Calculated properties

Within r2SCAN, GaAs (F-43m) (under a constant hydrostatic tension of 2 GPa, in tension along [100], other stresses relaxed, stress and strain counted from the hydrostatic state) is found to have a true stress at 1% elongation of 0.85 GPa, a true stress at 2.5% elongation of 2.16 GPa, a true stress at 5% elongation of 4.37 GPa, a true stress at 7.5% elongation of 6.60 GPa, a true stress at 10% elongation of 8.78 GPa and a true stress at 12.5% elongation of 10.9 GPa. Within r2SCAN, Ta (tantalum metal) (Im-3m, no. 229) (under uniaxial tension along [111], all other stress components relaxed) (remark: the structure may change to another form before the highest stress; past the first instability in r2SCAN) is found to have a true stress at 22.5% elongation of 23.9 GPa, a true stress at 25% elongation of 25.7 GPa, a true stress at 27.5% elongation of 27.3 GPa, a true stress at 30% elongation of 28.7 GPa, a true stress at 32.5% elongation of 29.6 GPa and a true stress at 35% elongation of 30.1 GPa.